{"formula": "Mg3Hg3Se2Te4", "sg": "P3m1", "xc": "DFT-PBEsol", "second-order elastic constant C44 [GPa]": 10.89, "Poisson's ratio (Hill)": 0.356, "longitudinal wave velocity of the polycrystalline aggregate [km/s]": 3.160, "speed of sound (shear waves, polycrystal) [km/s]": 1.493, "Debye temperature (elastic) [K]": 158.3}